Within PBEsol, SiO₂ (Ima2, No. 46) is found to have a ρ_calc of 1.837 g cm⁻³, a mean NN distance of 1.626 Å, a minimum distance from Si to its nearest neighbors of 1.619 Å and a maximum first-shell bond length around silicon of 1.634 Å. In the lab, SiO2 (amorphous, fused quartz) shows a density of 2200 kg/m³, or 2.2 g/cm³ (298 K). CuSnO3 (Pca21) was studied in PBEsol, where its ρ_calc equals 7.051 g cm⁻³, its mean NN distance equals 2.014 Å, its unit-cell parameter a equals 5.132 Å, its b-axis length equals 8.051 Å, its cell length c equals 5.249 Å and its mean distance d_avg of the 5 nearest atoms from the Cu site equals 2.042 Å. Within PBE, TlO₄Cl (F4̄3m, No. 216) (+2.25% biaxial strain in the (110) plane) is found to have a ρ_calc of 4.173 g cm⁻³, a mean NN distance of 1.761 Å, a minimum distance from O to its nearest neighbors of 1.467 Å, a maximum first-shell bond length around oxygen of 1.469 Å and an out-of-plane strain ε⊥ for the (110) orientation of -1.943 %. Experimentally, unstrained TlO4Cl (orthorhombic, Pnma) has a density of 4.89 g/cm³. Within PBE, ordered AlAs₀.₂Sb₀.₈ (Imm2, No. 44) is found to have a ρ_calc of 4.016 g cm⁻³, a mean NN distance of 2.616 Å, a unit-cell parameter a of 4.346 Å, a b-axis length of 21.69 Å, a cell length c of 6.113 Å and a mean distance d_avg of the 4 nearest atoms from the Al site of 2.657 Å.